DFT results

AgPaV2O8 in P-3m1 by r2SCAN shifted to the HSE06 gap -> direct absorption edge (α = 1 μm⁻¹) 4.08 eV, calculated absorption onset relative to the band gap 0.04 eV, direct absorption edge (α = 10 μm⁻¹) 4.26 eV, α at 589 nm (direct transitions only) 0.00 per μm, ideal solar cell efficiency η (thickness L = 0.5 μm, direct absorption) 0.0 %
CsZn2UCl8 in R-3 by r2SCAN+U shifted to the HSE06 gap -> direct absorption edge (α = 1 μm⁻¹) 3.24 eV, calculated absorption onset relative to the band gap 0.01 eV, direct absorption edge (α = 10 μm⁻¹) 6.20 eV, α at 589 nm (direct transitions only) 0.00 per μm, ideal solar cell efficiency η (thickness L = 0.5 μm, direct absorption) 2.6 %
C13H15NO4S in P2_1 by r2SCAN+rVV10 shifted to the HSE06 gap -> direct absorption edge (α = 1 μm⁻¹) 4.52 eV, calculated absorption onset relative to the band gap 0.08 eV, direct absorption edge (α = 10 μm⁻¹) 4.77 eV, α at 589 nm (direct transitions only) 0.00 per μm, ideal solar cell efficiency η (thickness L = 0.5 μm, direct absorption) 0.0 %
K3TlBr4 in I4/mmm by r2SCAN+rVV10 shifted to the HSE06 gap -> direct absorption edge (α = 1 μm⁻¹) 3.99 eV, calculated absorption onset relative to the band gap 0.02 eV, direct absorption edge (α = 10 μm⁻¹) 4.22 eV, α at 589 nm (direct transitions only) 0.00 per μm, ideal solar cell efficiency η (thickness L = 0.5 μm, direct absorption) 0.0 %
C12H14N2O7S in P-1 by r2SCAN+rVV10 shifted to the HSE06 gap -> direct absorption edge (α = 1 μm⁻¹) 3.50 eV, calculated absorption onset relative to the band gap 0.19 eV, direct absorption edge (α = 10 μm⁻¹) 3.56 eV, α at 589 nm (direct transitions only) 0.00 per μm, ideal solar cell efficiency η (thickness L = 0.5 μm, direct absorption) 1.5 %
RaTcO3 in P6_3/mmc by r2SCAN shifted to the HSE06 gap -> direct absorption edge (α = 1 μm⁻¹) 3.20 eV, calculated absorption onset relative to the band gap 0.17 eV, direct absorption edge (α = 10 μm⁻¹) 3.24 eV, α at 589 nm (direct transitions only) 0.00 per μm, ideal solar cell efficiency η (thickness L = 0.5 μm, direct absorption) 2.7 %
UBr4F in I4/m by r2SCAN+rVV10 shifted to the HSE06 gap -> direct absorption edge (α = 1 μm⁻¹) 3.04 eV, calculated absorption onset relative to the band gap 0.33 eV, direct absorption edge (α = 10 μm⁻¹) 3.39 eV, α at 589 nm (direct transitions only) 0.00 per μm, ideal solar cell efficiency η (thickness L = 0.5 μm, direct absorption) 3.8 %
C16H13NO5S2Se in P2_1 by r2SCAN+rVV10 shifted to the HSE06 gap -> direct absorption edge (α = 1 μm⁻¹) 3.80 eV, calculated absorption onset relative to the band gap 0.08 eV, direct absorption edge (α = 10 μm⁻¹) 3.84 eV, α at 589 nm (direct transitions only) 0.00 per μm, ideal solar cell efficiency η (thickness L = 0.5 μm, direct absorption) 0.2 %
Sb(SO4)F3 in P2_12_12_1 by r2SCAN+rVV10 shifted to the HSE06 gap -> direct absorption edge (α = 1 μm⁻¹) 5.63 eV, calculated absorption onset relative to the band gap 0.60 eV, direct absorption edge (α = 10 μm⁻¹) 6.68 eV, α at 589 nm (direct transitions only) 0.00 per μm, ideal solar cell efficiency η (thickness L = 0.5 μm, direct absorption) 0.0 %
Sr3RhAmO6 in R-3c by r2SCAN shifted to the HSE06 gap -> direct absorption edge (α = 1 μm⁻¹) 3.21 eV, calculated absorption onset relative to the band gap 0.02 eV, direct absorption edge (α = 10 μm⁻¹) 4.76 eV, α at 589 nm (direct transitions only) 0.00 per μm, ideal solar cell efficiency η (thickness L = 0.5 μm, direct absorption) 0.8 %
Sr(H2PO2)2 in C2/c by r2SCAN+rVV10 shifted to the HSE06 gap -> direct absorption edge (α = 1 μm⁻¹) 7.14 eV, calculated absorption onset relative to the band gap 0.12 eV, direct absorption edge (α = 10 μm⁻¹) 7.55 eV, α at 589 nm (direct transitions only) 0.00 per μm, ideal solar cell efficiency η (thickness L = 0.5 μm, direct absorption) 0.0 %
Li2IBr·2H2O in Pmm2 by r2SCAN+rVV10 shifted to the HSE06 gap -> direct absorption edge (α = 1 μm⁻¹) 5.25 eV, calculated absorption onset relative to the band gap 0.25 eV, direct absorption edge (α = 10 μm⁻¹) 6.05 eV, α at 589 nm (direct transitions only) 0.00 per μm, ideal solar cell efficiency η (thickness L = 0.5 μm, direct absorption) 0.0 %
Cs2Sb2OF10 in P2/c by r2SCAN shifted to the HSE06 gap -> direct absorption edge (α = 1 μm⁻¹) 6.66 eV, calculated absorption onset relative to the band gap 0.30 eV, direct absorption edge (α = 10 μm⁻¹) 7.88 eV, α at 589 nm (direct transitions only) 0.00 per μm, ideal solar cell efficiency η (thickness L = 0.5 μm, direct absorption) 0.0 %
Rb3PuNb2O8 in P-3m1 by r2SCAN shifted to the HSE06 gap -> direct absorption edge (α = 1 μm⁻¹) 3.36 eV, calculated absorption onset relative to the band gap 0.24 eV, direct absorption edge (α = 10 μm⁻¹) 4.38 eV, α at 589 nm (direct transitions only) 0.00 per μm, ideal solar cell efficiency η (thickness L = 0.5 μm, direct absorption) 1.1 %
C10H12N2O4S in P-1 by r2SCAN+rVV10 shifted to the HSE06 gap -> direct absorption edge (α = 1 μm⁻¹) 3.64 eV, calculated absorption onset relative to the band gap 0.10 eV, direct absorption edge (α = 10 μm⁻¹) 3.77 eV, α at 589 nm (direct transitions only) 0.00 per μm, ideal solar cell efficiency η (thickness L = 0.5 μm, direct absorption) 0.7 %
Cs2Co(SO4)2·6H2O in P21/c by r2SCAN+U shifted to the HSE06 gap -> direct absorption edge (α = 1 μm⁻¹) 6.88 eV, calculated absorption onset relative to the band gap 1.75 eV, direct absorption edge (α = 10 μm⁻¹) 8.61 eV, α at 589 nm (direct transitions only) 0.00 per μm, ideal solar cell efficiency η (thickness L = 0.5 μm, direct absorption) 0.0 %
MgCo2Cl6 in C2/m by r2SCAN+U+rVV10 shifted to the HSE06 gap -> direct absorption edge (α = 1 μm⁻¹) 4.59 eV, calculated absorption onset relative to the band gap 0.08 eV, direct absorption edge (α = 10 μm⁻¹) 4.78 eV, α at 589 nm (direct transitions only) 0.00 per μm, ideal solar cell efficiency η (thickness L = 0.5 μm, direct absorption) 0.0 %
Rb3PaF8 in I4/mmm by r2SCAN shifted to the HSE06 gap -> direct absorption edge (α = 1 μm⁻¹) 6.88 eV, calculated absorption onset relative to the band gap 0.10 eV, direct absorption edge (α = 10 μm⁻¹) 7.00 eV, α at 589 nm (direct transitions only) 0.00 per μm, ideal solar cell efficiency η (thickness L = 0.5 μm, direct absorption) 0.0 %
Ba2Sr3CaMg2Si4O16 in Pm by r2SCAN shifted to the HSE06 gap -> direct absorption edge (α = 1 μm⁻¹) 6.91 eV, calculated absorption onset relative to the band gap 0.26 eV, direct absorption edge (α = 10 μm⁻¹) 7.42 eV, α at 589 nm (direct transitions only) 0.00 per μm, ideal solar cell efficiency η (thickness L = 0.5 μm, direct absorption) 0.0 %
SrTa4O11 in P6_322 by r2SCAN shifted to the HSE06 gap -> direct absorption edge (α = 1 μm⁻¹) 5.22 eV, calculated absorption onset relative to the band gap 0.12 eV, direct absorption edge (α = 10 μm⁻¹) 5.35 eV, α at 589 nm (direct transitions only) 0.00 per μm, ideal solar cell efficiency η (thickness L = 0.5 μm, direct absorption) 0.0 %
NaBa3Eu3Si6O20 in Ama2 by r2SCAN shifted to the HSE06 gap -> direct absorption edge (α = 1 μm⁻¹) 3.50 eV, calculated absorption onset relative to the band gap 0.00 eV, direct absorption edge (α = 10 μm⁻¹) 9.14 eV, α at 589 nm (direct transitions only) 0.00 per μm, ideal solar cell efficiency η (thickness L = 0.5 μm, direct absorption) 0.9 %
C4H18Ca2Cl4O8 in P2_1/c by r2SCAN+rVV10 shifted to the HSE06 gap -> direct absorption edge (α = 1 μm⁻¹) 7.29 eV, calculated absorption onset relative to the band gap 0.50 eV, direct absorption edge (α = 10 μm⁻¹) 7.79 eV, α at 589 nm (direct transitions only) 0.00 per μm, ideal solar cell efficiency η (thickness L = 0.5 μm, direct absorption) 0.0 %
Cs2RbPb2Cl7 in I4/mmm by r2SCAN+rVV10 shifted to the HSE06 gap -> direct absorption edge (α = 1 μm⁻¹) 3.17 eV, calculated absorption onset relative to the band gap 0.00 eV, direct absorption edge (α = 10 μm⁻¹) 3.78 eV, α at 589 nm (direct transitions only) 0.00 per μm, ideal solar cell efficiency η (thickness L = 0.5 μm, direct absorption) 3.0 %
KNaCa2Cl6 in R3 by r2SCAN+rVV10 shifted to the HSE06 gap -> direct absorption edge (α = 1 μm⁻¹) 6.93 eV, calculated absorption onset relative to the band gap 0.05 eV, direct absorption edge (α = 10 μm⁻¹) 7.57 eV, α at 589 nm (direct transitions only) 0.00 per μm, ideal solar cell efficiency η (thickness L = 0.5 μm, direct absorption) 0.0 %
Na4MgGe2Se6 in C2 by r2SCAN shifted to the HSE06 gap -> direct absorption edge (α = 1 μm⁻¹) 2.88 eV, calculated absorption onset relative to the band gap 0.03 eV, direct absorption edge (α = 10 μm⁻¹) 3.31 eV, α at 589 nm (direct transitions only) 0.00 per μm, ideal solar cell efficiency η (thickness L = 0.5 μm, direct absorption) 5.9 %
K2BeCl4 in P2_1/m by r2SCAN+rVV10 shifted to the HSE06 gap -> direct absorption edge (α = 1 μm⁻¹) 7.20 eV, calculated absorption onset relative to the band gap 0.21 eV, direct absorption edge (α = 10 μm⁻¹) 7.97 eV, α at 589 nm (direct transitions only) 0.00 per μm, ideal solar cell efficiency η (thickness L = 0.5 μm, direct absorption) 0.0 %
C10H4ClMnO4S in P-1 by r2SCAN+rVV10 shifted to the HSE06 gap -> direct absorption edge (α = 1 μm⁻¹) 3.48 eV, calculated absorption onset relative to the band gap 0.30 eV, direct absorption edge (α = 10 μm⁻¹) 4.38 eV, α at 589 nm (direct transitions only) 0.00 per μm, ideal solar cell efficiency η (thickness L = 0.5 μm, direct absorption) 1.8 %
Ag2TiSiO5 in P4/nmm by r2SCAN shifted to the HSE06 gap -> direct absorption edge (α = 1 μm⁻¹) 3.97 eV, calculated absorption onset relative to the band gap 0.93 eV, direct absorption edge (α = 10 μm⁻¹) 4.67 eV, α at 589 nm (direct transitions only) 0.00 per μm, ideal solar cell efficiency η (thickness L = 0.5 μm, direct absorption) 0.0 %
K2AgCdCl5 in Cmc21 by r2SCAN+rVV10 shifted to the HSE06 gap -> direct absorption edge (α = 1 μm⁻¹) 4.18 eV, calculated absorption onset relative to the band gap 0.52 eV, direct absorption edge (α = 10 μm⁻¹) 5.40 eV, α at 589 nm (direct transitions only) 0.00 per μm, ideal solar cell efficiency η (thickness L = 0.5 μm, direct absorption) 0.2 %
C6HOF5 in P2_1/c by r2SCAN+rVV10 shifted to the HSE06 gap -> direct absorption edge (α = 1 μm⁻¹) 5.66 eV, calculated absorption onset relative to the band gap 1.21 eV, direct absorption edge (α = 10 μm⁻¹) 5.70 eV, α at 589 nm (direct transitions only) 0.00 per μm, ideal solar cell efficiency η (thickness L = 0.5 μm, direct absorption) 0.0 %
Ba3W2O9 in R-3m by r2SCAN shifted to the HSE06 gap -> direct absorption edge (α = 1 μm⁻¹) 4.24 eV, calculated absorption onset relative to the band gap 0.09 eV, direct absorption edge (α = 10 μm⁻¹) 4.88 eV, α at 589 nm (direct transitions only) 0.00 per μm, ideal solar cell efficiency η (thickness L = 0.5 μm, direct absorption) 0.0 %
AgPbPuCl6 in P42nm by r2SCAN+rVV10 shifted to the HSE06 gap -> direct absorption edge (α = 1 μm⁻¹) 3.78 eV, calculated absorption onset relative to the band gap 0.26 eV, direct absorption edge (α = 10 μm⁻¹) 5.67 eV, α at 589 nm (direct transitions only) 0.00 per μm, ideal solar cell efficiency η (thickness L = 0.5 μm, direct absorption) 0.3 %